Within r2SCAN+rVV10, rhombohedral BaBi<sub>2</sub>HfO<sub>6</sub> (R3) is found to have a calculated band gap of 3.35 eV.